Simulation summary

## Ru(0001), with a quarter layer of O in hcp hollows (2×2), C atom (bonded to 2 H and 2 C; 1.5 Å above the adsorbate-free surface's top heavy atom) of intact adsorbed butanal, coverage 0.99 per nm²
r²SCAN+rVV10 results
shortest bond length C-H: 1.09 Å
longest bond length C-H: 1.14 Å
bond length C-C: 1.52 Å

## am-SiO₂ with a surface OH concentration of 4.1 per nm², C atom (bonded to 3 H and Al; C-Al 1.96 Å; one of 2 alike) of intact adsorbed AlMe3, at a coverage of 0.69/nm²
r²SCAN+rVV10 results
remark: one small patch, and a learned potential made the glass; the surface is metastable, as it has a lower form; at best metastable, as a reacted form is lower
shortest bond length C-H: 1.09 Å
longest bond length C-H: 1.10 Å
height above the adsorbate-free surface's top heavy atom: 2.8 Å

## clean (110) surface of molybdenum, C atom (bonded to 3 H and C) of intact adsorbed MeCHO, at a coverage of 0.89/nm²
r²SCAN+rVV10 results
shortest bond length C-H: 1.09 Å
longest bond length C-H: 1.10 Å
bond length C-C: 1.52 Å
height above the adsorbate-free surface's top heavy atom: 3.0 Å